DFT results

Ir4Ni (Immm) by HSE06 hybrid DFT -> calculated electronic band gap 0.0 eV
Be₃Zn₃S₅Se (No. 156) by r2SCAN meta-GGA -> a 3.657 Å, c 18.11 Å, theoretical density 3.661 g/cm3, mean nearest-neighbour distance 2.200 Å, shortest Zn nearest-neighbour distance 2.288 Å, largest Zn–ligand distance in the first coordination shell 2.363 Å
aluminum gallium sulfide AlGaS₅ (No. 82) by HSE06 hybrid DFT -> volume 21 A^3/atom
ordered In₀.₈Ga₀.₂As₀.₂Sb₀.₈ (No. 44) by r2SCAN meta-GGA -> volume 33 A^3/atom
AgCuCdSnSe₄ (No. 82) by Hartree-Fock -> calculated smallest direct gap 6.789 eV
Yb2O2Se (P-3m1) by MACE-MPA-0 (machine-learned potential) (remark: doubtful: it relaxed to a cell whose proportions differ from the given one's by over 8%; without LO-TO splitting) -> highest Γ-point phonon frequency 393 1/cm
Nb₅Cu intermetallic (No. 65) by WC -> near-Fermi-level density of states (DOS, window half-width ≈ 0.2 eV) 1.087 states/eV per atom
ordered Mg₀.₅Cd₀.₅Sc₄Zr (No. 139), (110) in-plane biaxial strain of +1.6% by HSE06 hybrid DFT -> calculated electronic band gap 0.0 eV
zirconium titanium silicide ZrTi₂Si₂ (No. 127) by r2SCAN+SOC -> volume 16 A^3/atom
strontium titanium niobium oxide SrTiNb₂O₈ (No. 12), lattice parameters set to SrGeNb₂O₈ values by r2SCAN meta-GGA -> frequency of the lowest Γ-point optical mode (negative values denote imaginary frequencies) 30.27 1/cm
HfTiNbAu intermetallic (No. 99) by DFT (PBEsol) -> formation energy from the elements -0.3 eV/atom
magnesium yttrium nitride MgY₃N (No. 221) by r2SCAN meta-GGA -> theoretical density 4.360 g/cm3, mean nearest-neighbour distance 2.642 Å, a 4.879 Å, mean Y-site bond distance (CN = 2) 2.440 Å
Nb₅Cr intermetallic (No. 65) by r2SCAN meta-GGA -> frequency of the lowest Γ-point optical mode (negative values denote imaginary frequencies) 124.7 1/cm
Mg3Zn2Se5 (I-4m2) by r2SCAN meta-GGA -> electron band mass 0.18 mₑ
scandium zirconium phosphide ScZrP (No. 129) by MACE-MPA-0 (machine-learned potential) -> formation energy from the elements -1.0 eV/atom
lanthanum copper tin sulfide LaCuSnS₃ (No. 40) by r2SCANh+SOC -> calculated electronic band gap 2.0 eV